DFT results

crystal	symmetry	functional	effective mass of electrons [m_e]
As2OS2	P1	r²SCAN+rVV10	0.34
Sc2CBr2	R-3m	r²SCAN+rVV10	0.66